According to DFT (r2SCAN), InTi2C (space group P63/mmc) (remark: not checked against measurements) has a share of the Fermi surface area (open sheets) of 90 %, a share of the Fermi surface area (closed electron pockets) of 9 % and a share of the Fermi surface area (closed hole pockets) of 1 %.

According to DFT (r2SCAN), AlNbRu2 (space group Fm-3m) (remark: not checked against measurements; it has a gap in HSE06, so may be no metal) has a share of the Fermi surface area (closed hole pockets) of 47 % and a share of the Fermi surface area (closed electron pockets) of 53 %.

At the DFT (r2SCAN) level, Pt2Mo (space group Immm) (remark: not checked against measurements; the lattice has imaginary phonons at 295 K in one or more functionals) shows a share of the Fermi surface area (open sheets) of 95 % and a share of the Fermi surface area (closed hole pockets) of 5 %.

At the DFT (r2SCAN) level, Rh2Si (space group Pnma) (remark: not checked against measurements) shows a share of the Fermi surface area (open sheets) of 48 % and a share of the Fermi surface area (closed electron pockets) of 51 %.

At the DFT (r2SCAN) level, Hf2Si (space group I4/mcm) (remark: not checked against measurements) shows a share of the Fermi surface area (open sheets) of 53 %, a share of the Fermi surface area (closed hole pockets) of 46 % and a share of the Fermi surface area (closed electron pockets) of 1 %.

According to DFT (r2SCAN), half-Heusler ZnNiSb (remark: not checked against measurements) has a share of the Fermi surface area (open sheets) of 90 % and a share of the Fermi surface area (closed hole pockets) of 10 %.

At the DFT (r2SCAN) level, CuPt7 (space group Fm-3m) (remark: not checked against measurements) shows a share of the Fermi surface area (open sheets) of 92 % and a share of the Fermi surface area (closed hole pockets) of 6 %.

At the DFT (r2SCAN) level, delta-SnAu (remark: not checked against measurements) shows a share of the Fermi surface area (open sheets) of 63 %, a share of the Fermi surface area (closed hole pockets) of 11 % and a share of the Fermi surface area (closed electron pockets) of 26 %.

At the DFT (r2SCAN) level, CsCl-type BeCu (remark: not checked against measurements) shows a share of the Fermi surface area (open sheets) of 86 % and a share of the Fermi surface area (closed hole pockets) of 14 %.

At the DFT (r2SCAN) level, Al2Pt3Sr (space group P6/mmm) (remark: not checked against measurements; the lattice has imaginary phonons at 295 K in one or more functionals) shows a share of the Fermi surface area (open sheets) of 80 % and a share of the Fermi surface area (closed electron pockets) of 19 %.

According to DFT (r2SCAN), half-Heusler MgNiSb (space group F-43m) (remark: not checked against measurements) has a share of the Fermi surface area (open sheets) of 90 % and a share of the Fermi surface area (closed hole pockets) of 10 %.

According to DFT (r2SCAN), ZnNi2Ge (space group Fm-3m) (remark: not checked against measurements) has a share of the Fermi surface area (open sheets) of 86 % and a share of the Fermi surface area (closed hole pockets) of 14 %.

At the DFT (r2SCAN) level, B20 AlPt (remark: not checked against measurements) shows a share of the Fermi surface area (closed electron pockets) of 39 % and a share of the Fermi surface area (closed hole pockets) of 60 %.

According to DFT (r2SCAN), rock-salt HfN (space group Fm-3m) (remark: not checked against measurements) has a share of the Fermi surface area (open sheets) of 93 % and a share of the Fermi surface area (closed electron pockets) of 7 %.

According to DFT (r2SCAN), orthorhombic Cu3Ge (cell chosen so that a < b) (remark: not checked against measurements) has a share of the Fermi surface area (open sheets) of 82 % and a share of the Fermi surface area (closed hole pockets) of 18 %.

According to DFT (r2SCAN), ZnPd5P (space group P4/mmm) (remark: not checked against measurements) has a share of the Fermi surface area (open sheets) of 71 %, a share of the Fermi surface area (closed hole pockets) of 24 % and a share of the Fermi surface area (closed electron pockets) of 4 %.